Simulation summary

[SevenNet-l3i5 (machine-learned potential)] Zn8Se3Te5 (space group Cm): incompressibility = 48 GPa
[MACE-MPA-0 (machine-learned potential)] SnZnCa (space group Pnma): incompressibility = 44 GPa